Formula; Space group; Theory; Magnetic moment per atom [μ_B/atom]
RbTlHg2Cl6; P4/mmm, no. 123; HSEsol; 0.00